Calculated properties

| crystal | space group | case | method | remark | ⁹¹Zr Fermi contact term A_iso [MHz] |
|---|---|---|---|---|---|
| monoclinic ZrO2 | P21/c, no. 14 | Ga replacing Zr neighboring Ta replacing Zr, charge -1, spin 1/2, about C1 symmetry, nucleus: Zr with 7 O at 2.04 to 2.28 Å, 3.42 Å from the atom with the most spin | DFT-HSE06 | hardly checked against measurements for such a metal; the isotropic part is numerically unsure by about 3 MHz; the isotropic part lacks core polarization | -12.6 |